{"formula": "rhombohedral LaFeO3", "sg": "R-3c", "case": "(10-14) surface, ending in O over LaFeO", "xc": "r2SCAN+U", "occupied surface-state level above the bulk VBM [eV]": 0.14, "average surface stress (f_xx + f_yy)/2 (positive in tension) [N/m]": 1.4}
{"formula": "trigonal Ba4Cr2US9(10-10) surface", "sg": "P321", "case": "S termination above a half layer of S and Ba", "xc": "r2SCAN+rVV10", "occupied surface-state level above the bulk VBM [eV]": 0.16, "average surface stress (f_xx + f_yy)/2 (positive in tension) [N/m]": 0.1}
{"formula": "triclinic C24H28Nd2O26(110) surface", "sg": "P-1", "case": "O (out of 4 O) termination above 3 H (out of CH4O), CHO (out of CH4O), 3 O (out of 4 O) and H", "xc": "r2SCAN+rVV10", "remark": "4f levels left out", "occupied surface-state level above the bulk VBM [eV]": 0.24, "average surface stress (f_xx + f_yy)/2 (positive in tension) [N/m]": 0.2}
{"formula": "cubic InAl3As4(210) surface", "sg": "P-43m", "case": "a half layer of InAl termination above As", "xc": "r2SCAN meta-GGA", "occupied surface-state level above the bulk VBM [eV]": 0.18, "bulk CBM minus lowest unoccupied surface-state energy [eV]": 0.55, "average surface stress (f_xx + f_yy)/2 (positive in tension) [N/m]": 1.6}